A two-dimensional (2D) nanosheet of rhombohedral Se2V (R3m, #160) (3 layers) was studied in r²SCAN+D3(BJ), where its mean distance to the closest neighbouring atom equals 2.489 angstrom, its thickness excluding van der Waals radii equals 15.87 angstrom and its average interlayer distance d equals 6.352 angstrom. a tetragonal Al2Co2NiPt(110) slab (P4mm, #99) (5.9 Å film) was studied in r2SCAN, where its mean distance to the closest neighbouring atom equals 2.443 angstrom, its z_max − z_min of the slab's atomic positions equals 4.219 angstrom and its smallest interatomic separation equals 2.369 angstrom. Within r2SCAN, a tetragonal Pd3Pt4Ru(100) slab (I4/mmm, #139) (9.7 Å film) is found to have a mean distance to the closest neighbouring atom of 2.698 angstrom, a z_max − z_min of the slab's atomic positions of 7.857 angstrom and a smallest interatomic separation of 2.644 angstrom. Within r2SCAN, a rhombohedral NbP3Ta2(10-10) slab (R32, #155) (8.2 Å film) is found to have a mean distance to the closest neighbouring atom of 2.484 angstrom, a z_max − z_min of the slab's atomic positions of 6.808 angstrom and a smallest interatomic separation of 2.445 angstrom. A two-dimensional (2D) nanosheet of trigonal FGaS (P3m1, #156) (2 layers) was studied in r²SCAN+D3(BJ), where its mean distance to the closest neighbouring atom equals 1.916 angstrom, its thickness excluding van der Waals radii equals 8.075 angstrom and its average interlayer distance d equals 5.374 angstrom. a monoclinic BrCl2LiMg(010) slab (P21/m, #11) (7.5 Å film) was studied in HSE06, where its mean distance to the closest neighbouring atom equals 2.391 angstrom, its z_max − z_min of the slab's atomic positions equals 8.654 angstrom and its smallest interatomic separation equals 2.351 angstrom. an orthorhombic Al4AsGaSb4(010) slab (Imm2, #44) (10.7 Å film) was studied in HSE06, where its mean distance to the closest neighbouring atom equals 2.576 angstrom, its z_max − z_min of the slab's atomic positions equals 8.988 angstrom and its smallest interatomic separation equals 2.498 angstrom. Within r2SCAN, a trigonal CMo2NTa2(11-20) slab (P-3m1, #164) (9.3 Å film) is found to have a mean distance to the closest neighbouring atom of 2.083 angstrom, a z_max − z_min of the slab's atomic positions of 7.695 angstrom and a smallest interatomic separation of 1.966 angstrom. The (10-10) surface of Na3Bi (P-3c1) (13.5 Å film) was studied in HSE06, where its mean distance to the closest neighbouring atom equals 3.140 angstrom, its z_max − z_min of the slab's atomic positions equals 11.11 angstrom and its smallest interatomic separation equals 3.017 angstrom. Within PBEsol, a trigonal BiCdSb(11-20) slab (P3m1, #156) (12.8 Å film) is found to have a mean distance to the closest neighbouring atom of 2.948 angstrom, a z_max − z_min of the slab's atomic positions of 10.88 angstrom and a smallest interatomic separation of 2.877 angstrom. Within PBEsol, a slab cut parallel to the (001) plane of Al2NiTi (about 12 Å thick (on the ordered crystal's own axes), with Ge for the outermost Al) is found to have a mean distance to the closest neighbouring atom of 2.398 angstrom, a thickness excluding van der Waals radii of 11.72 angstrom and a distance from a substituted site to the nearest host atom in the film of 2.422 angstrom. Within HSE06, an orthorhombic I3K2Rb(100) slab (Immm, #71) (10.0 Å film) is found to have a mean distance to the closest neighbouring atom of 3.485 angstrom, a z_max − z_min of the slab's atomic positions of 7.763 angstrom and a smallest interatomic separation of 3.423 angstrom. Within r2SCAN, a rhombohedral Al4IrNiRh2(10-10) slab (R-3m, #166) (4.8 Å film) is found to have a mean distance to the closest neighbouring atom of 2.458 angstrom, a z_max − z_min of the slab's atomic positions of 3.632 angstrom and a smallest interatomic separation of 2.383 angstrom. Within r2SCAN, a tetragonal Ni2Sb2Y(100) slab (P4/nmm, #129) (4.4 Å film) is found to have a mean distance to the closest neighbouring atom of 2.571 angstrom, a z_max − z_min of the slab's atomic positions of 3.122 angstrom and a smallest interatomic separation of 2.523 angstrom. Within r²SCAN+D3(BJ), a two-dimensional (2D) nanosheet of monoclinic HfS6Sn2 (C2/m, #12) (2 layers) is found to have a mean distance to the closest neighbouring atom of 2.551 angstrom, a thickness excluding van der Waals radii of 8.904 angstrom and an average interlayer distance d of 5.978 angstrom. A slab cut parallel to the (110) plane of AuSn (about 15 Å thick, with Bi for the outermost Sn) was studied in PBEsol, where its mean distance to the closest neighbouring atom equals 2.994 angstrom, its thickness excluding van der Waals radii equals 12.94 angstrom and its distance from a substituted site to the nearest host atom in the film equals 3.043 angstrom. an orthorhombic Au2PRbSe4(010) slab (I222, #23) (8.0 Å film) was studied in HSE06, where its mean distance to the closest neighbouring atom equals 2.452 angstrom, its z_max − z_min of the slab's atomic positions equals 7.116 angstrom and its smallest interatomic separation equals 2.224 angstrom. The (10-10) surface of Y3NiCu2Al3 (P-62m) (18.0 Å film) was studied in r2SCAN, where its mean distance to the closest neighbouring atom equals 2.673 angstrom, its z_max − z_min of the slab's atomic positions equals 16.75 angstrom and its smallest interatomic separation equals 2.530 angstrom. a tetragonal FeTaZr2(110) slab (P4mm, #99) (8.8 Å film) was studied in r2SCAN, where its mean distance to the closest neighbouring atom equals 2.668 angstrom, its z_max − z_min of the slab's atomic positions equals 6.709 angstrom and its smallest interatomic separation equals 2.450 angstrom. Within PBEsol, a slab cut parallel to the (10-10) plane of Ge3La2Mg6 (about 7 Å thick (on the ordered crystal's own axes), with Sn for the outermost Ge) is found to have a mean distance to the closest neighbouring atom of 2.855 angstrom, a thickness excluding van der Waals radii of 5.941 angstrom and a distance from a substituted site to the nearest host atom in the film of 2.767 angstrom. Within PBEsol, a slab cut parallel to the (001) plane of Mg3PdPt (about 9 Å thick ({110} on the underlying tetragonal axes), with Ag for the outermost Mg) is found to have a mean distance to the closest neighbouring atom of 2.624 angstrom, a thickness excluding van der Waals radii of 6.800 angstrom and a distance from a substituted site to the nearest host atom in the film of 2.724 angstrom. A slab cut parallel to the (001) plane of NdTe (about 10 Å thick, with La for the outermost Nd) was studied in PBEsol, where its mean distance to the closest neighbouring atom equals 3.095 angstrom, its thickness excluding van der Waals radii equals 6.707 angstrom and its distance from a substituted site to the nearest host atom in the film equals 3.019 angstrom. Within HSE06, an orthorhombic Cu2S3Si(100) slab (Cmc21, #36) (10.8 Å film) is found to have a mean distance to the closest neighbouring atom of 2.162 angstrom, a z_max − z_min of the slab's atomic positions of 9.140 angstrom and a smallest interatomic separation of 2.075 angstrom. a tetragonal BeSe4Zn3(100) slab (I-42m, #121) (8.3 Å film) was studied in HSE06, where its mean distance to the closest neighbouring atom equals 2.269 angstrom, its z_max − z_min of the slab's atomic positions equals 8.817 angstrom and its smallest interatomic separation equals 2.151 angstrom.